Computed values

Formula & Case & Functional & ¹⁴N isotropic hyperfine coupling constant [MHz] & ¹⁴N anisotropic hyperfine constant b (A∥ = a + 2b) [MHz] & Quadrupolar coupling constant CQ for nitrogen-14 [MHz] & ηQ & Voronoi atomic spin population ρ [electrons] & Atomic s spin population ρs (PAW sphere) [electrons] \\
\hline
β-Si3N4 & vacancy–H defect pair (V(N)–H(i)), charge -3, spin 1/2, on the N site with 3 Si at a mean 1.74 Å, about Cs symmetry, nucleus: N with 3 Si at 1.71 to 1.83 Å, 3.63 Å from the atom with the most spin, mean of 2 alike & HSE06 & 34.0 & 1.31 & -2.29 & 0.13 & 0.045 & 0.011 \\